Simulation summary

first intermediate on the OH⁻ route, with N(CH3)4⁺, for aqueous cleavage of the Si–Ge bond of SiH(GeH3)2–GeH3 (cluster model of SiGe), 3 further explicit waters, etchant at 1 mol/L, its parts already together, associative path; at this point: adduct; B3LYP-D4/C-PCM; Si(central)–Ge(leaving) bond length 2.385 Å; d(Si–O) of the new bond 1.770 Å; angle between the newly formed bond and the leaving-group bond 102 degrees
first intermediate along the pathway for aqueous Si–Ge cleavage by HF in SiGe modeled as the SiF3-Ge(SiH3)3 cluster, 3 further explicit waters, etchant at 1 mol/L, associative path; at this point: adduct; B3LYP-D4/C-PCM; Si(central)–Ge(leaving) bond length 2.390 Å
transition state in the aqueous oxidation of the Si-Ge bond of SiH2(GeH3)-GeH3 (a cluster model of SiGe) by Cl2, 3 further explicit waters, etchant at 1 mol/L, one-step oxidation; at this point: Si-Cl forms, Ge-Cl forms, Si-Ge breaks and Cl-Cl breaks; B3LYP-D4/C-PCM; Si(central)–Ge(leaving) bond length 2.580 Å; imag. freq. (abs. value) 190 1/cm; Si···Cl distance for the bond being formed 2.635 Å; forming bond–leaving group bond angle 67 degrees
first intermediate on the OH⁻ route, with N(CH3)4⁺, for aqueous cleavage of the Si–Ge bond of SiH2(OH)–GeH3 (cluster model of SiGe), 3 further explicit waters, etchant at 1 mol/L, its parts already together, associative path; at this point: adduct; B3LYP-D4/C-PCM; Si(central)–Ge(leaving) bond length 2.649 Å